Simulation summary

LiPt(SO4)2 (#12) by r2SCAN meta-GGA → m*_h,b 3.8 m₀, hole effective mass along a 10 m₀